First-principles data

the reaction H2O2* + Cl* → OOH* + HCl* on Rh(111) by harmonic transition-state theory on optB88-vdW//rev-vdW-DF2 (remark: the same calculation in rev-vdW-DF2 missed its lab check on barriers; only an estimate, as no saddle converged) → log10 of the forward rate constant in s⁻¹ at 200 °C, per site at unit coverages 2.7, log10 of the forward rate constant in s⁻¹ at 300 °C, per site at unit coverages 4.7, log10 of the forward rate constant in s⁻¹ at 400 °C, per site at unit coverages 6.0
reaction of MoI* with H* forming Mo* and HI* on Mo(321) by harmonic transition-state theory on r2SCAN+rVV10//rev-vdW-DF2 (remark: the same calculation in rev-vdW-DF2 missed its lab check on barriers; no saddle, and the path may rise further) → log10 of the forward rate constant in s⁻¹ at 200 °C, per site at unit coverages -16.6, log10 of the forward rate constant in s⁻¹ at 300 °C, per site at unit coverages -11.3, log10 of the forward rate constant in s⁻¹ at 400 °C, per site at unit coverages -7.5
reaction Al(hfac)(CH3)* → Al(CH3)* + hfac* on Ru(0001), hfac: hexafluoroacetylacetonate by harmonic transition-state theory on rev-vdW-DF2 (remark: this method missed its lab check on barriers) → log10 kf(200 °C) in s⁻¹ 1.2, log10 kf(300 °C) in s⁻¹ 3.4, log10 kf(400 °C) in s⁻¹ 4.9, base-10 logarithm of the per-site reverse rate constant in s⁻¹ at 300 °C and unit coverages 11.0
elementary step SiHBr2* + * → SiHBr* + Br* on tetragonal MoSi2(112) with Si termination by harmonic transition-state theory on RPBE//rev-vdW-DF2 (remark: the saddle is mainly another motion than the bond's breaking) → log10 kf(200 °C) in s⁻¹ 8.6, log10 kf(300 °C) in s⁻¹ 9.2, log10 kf(400 °C) in s⁻¹ 9.7, base-10 logarithm of the per-site reverse rate constant in s⁻¹ at 300 °C and unit coverages 6.1
the reaction CH2CH2OH* → CH2CHOH* + H* on Pt(111) by harmonic transition-state theory on optB88-vdW//rev-vdW-DF2 (remark: the same calculation in rev-vdW-DF2 missed its lab check on barriers) → log10 kf(200 °C) in s⁻¹ 9.7, log10 kf(300 °C) in s⁻¹ 10.3, log10 kf(400 °C) in s⁻¹ 10.8, base-10 logarithm of the per-site reverse rate constant in s⁻¹ at 300 °C and unit coverages 6.4
breakup of surface-bound SiCl2 into surface-bound SiCl and Cl fragments on (021)-oriented, Si-terminated C49 TiSi2 (crystal axes chosen so that a < c < b) by harmonic transition-state theory on RPBE//rev-vdW-DF2 → log10 kf(200 °C) in s⁻¹ 5.4, log10 kf(300 °C) in s⁻¹ 6.6, log10 kf(400 °C) in s⁻¹ 7.5, base-10 logarithm of the per-site reverse rate constant in s⁻¹ at 300 °C and unit coverages 1.9, reactive sticking coefficient at 300 °C (log10) 0.0
the reaction CH2NH2* → CH2* + NH2* on Al/Co-terminated CoAl(110) by harmonic transition-state theory on RPBE//rev-vdW-DF2 → log10 kf(200 °C) in s⁻¹ 7.1, log10 kf(300 °C) in s⁻¹ 8.3, log10 kf(400 °C) in s⁻¹ 9.1, base-10 logarithm of the per-site reverse rate constant in s⁻¹ at 300 °C and unit coverages 4.5
cleavage of hydrogen from surface-bound CH2CHCCH, with CHCHCCH and H both staying adsorbed, on θ-CuAl2(001) terminated by aluminum by harmonic transition-state theory on r2SCAN+rVV10//rev-vdW-DF2 (remark: the same calculation in rev-vdW-DF2 missed its lab check on barriers) → log10 kf(200 °C) in s⁻¹ 4.2, log10 kf(300 °C) in s⁻¹ 5.8, log10 kf(400 °C) in s⁻¹ 6.9, base-10 logarithm of the per-site reverse rate constant in s⁻¹ at 300 °C and unit coverages 8.5, reactive sticking coefficient at 300 °C (log10) 0.0
elementary step CH2NH* + * → CH2* + NH* on Si-terminated Mo3Si(110) by harmonic transition-state theory on RPBE//rev-vdW-DF2 → log10 kf(200 °C) in s⁻¹ -1.0, log10 kf(300 °C) in s⁻¹ 1.6, log10 kf(400 °C) in s⁻¹ 3.4, base-10 logarithm of the per-site reverse rate constant in s⁻¹ at 300 °C and unit coverages -0.5, reactive sticking coefficient at 300 °C (log10) -8.8
the reaction C6H6* → CHCHCHCHCHCH* on Ni(111) by harmonic transition-state theory on rev-vdW-DF2 (remark: this method missed its lab check on barriers) → log10 kf(200 °C) in s⁻¹ 1.7, log10 kf(300 °C) in s⁻¹ 3.7, log10 kf(400 °C) in s⁻¹ 5.1, log10(k_rev/s⁻¹) at 300 °C 10.7, reactive sticking coefficient at 300 °C (log10) 0.0
the reaction AlCl* + H* → Al* + HCl* on Cu(111) by harmonic transition-state theory on RPBE//rev-vdW-DF2 (remark: only an estimate, as no saddle converged) → log10 of the forward rate constant in s⁻¹ at 200 °C, per site at unit coverages -7.2, log10 of the forward rate constant in s⁻¹ at 300 °C, per site at unit coverages -3.3, log10 of the forward rate constant in s⁻¹ at 400 °C, per site at unit coverages -0.4
reaction Al(acac)(CH3)2* → Al(CH3)2* + acac* on Al-terminated RuAl(100), acac: acetylacetonate by harmonic transition-state theory on RPBE//rev-vdW-DF2 (remark: DFT didn't follow the whole path) → log10 kf(200 °C) in s⁻¹ -2.5, log10 kf(300 °C) in s⁻¹ 0.6, log10 kf(400 °C) in s⁻¹ 2.7, base-10 logarithm of the per-site reverse rate constant in s⁻¹ at 300 °C and unit coverages 10.8, reactive sticking coefficient at 300 °C (log10) -12.7
the reaction SiH3OC(CH3)(CHC(CH3)(O))* → acac* + SiH3* on Ni/Si-terminated NiSi(111), acac: acetylacetonate by harmonic transition-state theory on r2SCAN+rVV10//rev-vdW-DF2 (remark: the same calculation in rev-vdW-DF2 missed its lab check on barriers; a lower, chelated state may have been missed) → log10 kf(200 °C) in s⁻¹ 10.0, log10 kf(300 °C) in s⁻¹ 10.4, log10 kf(400 °C) in s⁻¹ 10.7
the reaction CH3I* → CH3* + I* on Si-terminated TiSi(210) (axes b < c < a) by harmonic transition-state theory on RPBE//rev-vdW-DF2 → log10 kf(200 °C) in s⁻¹ 2.6, log10 kf(300 °C) in s⁻¹ 4.3, log10 kf(400 °C) in s⁻¹ 5.5, base-10 logarithm of the per-site reverse rate constant in s⁻¹ at 300 °C and unit coverages 0.5, reactive sticking coefficient at 300 °C (log10) -8.6
the reaction Ir(CH2CHCHCH2)(Cp)* → Ir(CH2CHCHCH2)* + (Cp)* on Ir(211) by harmonic transition-state theory on optB88-vdW//rev-vdW-DF2 (remark: the same calculation in rev-vdW-DF2 missed its lab check on barriers; the saddle has no imaginary mode on a rigid slab; the barrier may be far too high, as the path may not begin at the reactant's lowest pose; DFT didn't follow the whole path) → log10 kf(200 °C) in s⁻¹ 5.2, log10 kf(300 °C) in s⁻¹ 6.5, log10 kf(400 °C) in s⁻¹ 7.5, base-10 logarithm of the per-site reverse rate constant in s⁻¹ at 300 °C and unit coverages -9.7, reactive sticking coefficient at 300 °C (log10) 0.0
cyclo[C(CH2CH3)(SiCl2)CHCHCHCH](ad) → C2H5C5H4(ad) + SiCl2(ad) on NiSi2(111) (Si-terminated) by harmonic transition-state theory on RPBE//rev-vdW-DF2 → log10 kf(200 °C) in s⁻¹ -1.4, log10 kf(300 °C) in s⁻¹ 1.2, log10 kf(400 °C) in s⁻¹ 3.1, base-10 logarithm of the per-site reverse rate constant in s⁻¹ at 300 °C and unit coverages -3.9
the reaction Mo(NH)F5* → Mo(NH)F4* + F* on Mo/N-terminated β-Mo2N(001) by harmonic transition-state theory on r2SCAN+rVV10//rev-vdW-DF2 (remark: the same calculation in rev-vdW-DF2 missed its lab check on barriers; may include the slab's own magnetism) → log10 kf(200 °C) in s⁻¹ 7.7, log10 kf(300 °C) in s⁻¹ 8.5, log10 kf(400 °C) in s⁻¹ 8.9
elementary step CH3NCH2* + * → CH3N* + CH2* on Si-terminated CoSi2(111) by harmonic transition-state theory on optB88-vdW//rev-vdW-DF2 (remark: the same calculation in rev-vdW-DF2 missed its lab check on barriers) → log10 kf(200 °C) in s⁻¹ 3.2, log10 kf(300 °C) in s⁻¹ 5.0, log10 kf(400 °C) in s⁻¹ 6.3, base-10 logarithm of the per-site reverse rate constant in s⁻¹ at 300 °C and unit coverages 5.3, reactive sticking coefficient at 300 °C (log10) -1.0
the reaction SiH3I* → SiH2I* + H* on Si-terminated tetragonal WSi2(112) by harmonic transition-state theory on optB88-vdW//rev-vdW-DF2 (remark: the same calculation in rev-vdW-DF2 missed its lab check on barriers; DFT didn't follow the whole path) → log10 kf(200 °C) in s⁻¹ 9.3, log10 kf(300 °C) in s⁻¹ 9.8, log10 kf(400 °C) in s⁻¹ 10.1, base-10 logarithm of the per-site reverse rate constant in s⁻¹ at 300 °C and unit coverages 0.2, reactive sticking coefficient at 300 °C (log10) -1.4
the reaction CH3CCH* → CH3CC* + H* on Al/Ni-terminated NiAl(110) precovered with 12.8 Al per nm², 0.94 nm² cell by harmonic transition-state theory on RPBE//rev-vdW-DF2 → log10 kf(200 °C) in s⁻¹ -6.5, log10 kf(300 °C) in s⁻¹ -3.2, log10 kf(400 °C) in s⁻¹ -0.8, base-10 logarithm of the per-site reverse rate constant in s⁻¹ at 300 °C and unit coverages 4.8, reactive sticking coefficient at 300 °C (log10) -10.8
the reaction cyclo[CCCH2CHCCCHCH]* → cyclo[CCCHCHCCCHCH]* + H* on Al/Ir-terminated IrAl(110) by harmonic transition-state theory on optB88-vdW//rev-vdW-DF2 (remark: the same calculation in rev-vdW-DF2 missed its lab check on barriers) → log10 kf(200 °C) in s⁻¹ 1.3, log10 kf(300 °C) in s⁻¹ 3.4, log10 kf(400 °C) in s⁻¹ 4.9, base-10 logarithm of the per-site reverse rate constant in s⁻¹ at 300 °C and unit coverages 1.6
Ti(NH2)Br4(ad) → Ti(HBr)(NH)Br3(ad) on TiN(100) (N/Ti-terminated) by harmonic transition-state theory on r2SCAN+rVV10//rev-vdW-DF2 (remark: the same calculation in rev-vdW-DF2 missed its lab check on barriers) → log10 kf(200 °C) in s⁻¹ -0.2, log10 kf(300 °C) in s⁻¹ 2.3, log10 kf(400 °C) in s⁻¹ 4.0, log10(k_rev/s⁻¹) at 300 °C 11.6
dissociation of adsorbed CH3CH(CH3)NCHCHNC(CH2)CH3 into adsorbed CH3CH(CH3)NCHCNC(CH2)CH3 and an adsorbed H atom on Ni-terminated δ-Ni2Si(100) (axes b < a < c) by harmonic transition-state theory on rev-vdW-DF2 (remark: this method missed its lab check on barriers) → log10 kf(200 °C) in s⁻¹ 6.7, log10 kf(300 °C) in s⁻¹ 8.1, log10 kf(400 °C) in s⁻¹ 9.1, base-10 logarithm of the per-site reverse rate constant in s⁻¹ at 300 °C and unit coverages 7.7, reactive sticking coefficient at 300 °C (log10) 0.0
the reaction TiBr2* + H* → TiBr* + HBr* on Al-terminated γ-TiAl(110) by harmonic transition-state theory on optB88-vdW//rev-vdW-DF2 (remark: the same calculation in rev-vdW-DF2 missed its lab check on barriers) → log10 of the forward rate constant in s⁻¹ at 200 °C, per site at unit coverages -12.8, log10 of the forward rate constant in s⁻¹ at 300 °C, per site at unit coverages -8.2, log10 of the forward rate constant in s⁻¹ at 400 °C, per site at unit coverages -5.0, base-10 logarithm of the per-site reverse rate constant in s⁻¹ at 300 °C and unit coverages 12.0